crystal  case  functional  remark  E_seg relative to a substitutional site in bulk MoSi2 (negative if bound) [eV]
Mn substituting for Mo at the coincidence interface of tetragonal MoSi2(110) with Ta-terminated WC-type TaN(0001)  most compressed Mo site substituted (one solute per 0.71 nm²), 4:9 commensurate cells, misorientation 0.1°, TaN strains 2.8% and 2.5%  DFT (r2SCAN)  not checked against measurements; an idealized interface, with no sites tried inside the TaN  0.00